Simulation summary

[r2SCAN+rVV10] Pd4BiSb12 (Im-3): calculated band gap = 0.00 eV
[DFT (r2SCAN)] NpV2PoO8 (Imm2): calculated band gap = 0.09 eV
[hybrid DFT (HSE06)] MgNi2O4 (I41/a): calculated band gap = 1.95 eV
[hybrid DFT (HSE06)] triclinic C17H14Cl2N2O2 (P-1): calculated band gap = 2.02 eV
[r2SCAN+rVV10] triclinic Pd(AsF6)2 (P-1): calculated band gap = 0.99 eV
[hybrid DFT (HSE06)] monoclinic SrCaAt4 (P2/m): calculated band gap = 3.71 eV
[hybrid DFT (HSE06)] Li4PN3 (Cc): calculated band gap = 3.47 eV
[hybrid DFT (HSE06)] SrAl2SnSi (P3m1): calculated band gap = 0.00 eV